First-principles data

Q: What does r²SCAN+rVV10 give for the etch step (*Ge)2(*SiCl)SiCl + Cl(g) → (*Ge)(*SiCl)SiCl2 + *Ge• (Cl• breaking the Si-Ge back bond, from the Si side; Ge in place of two of the site's Si neighbours) on Si(100)-(2×1), with one Cl on each dimer atom (1.18 nm² cell) (remark: the saddle covers only part of the step; the saddle may be that of another motion)?
A: The silicon-chlorine distance in the transition-state geometry, for the bond that forms is 3.68 Å, the Si-Ge separation at the saddle point (bond broken in the reaction) is 2.40 Å and the lower bound on ν‡, the imaginary frequency at the saddle point is 35 cm^-1.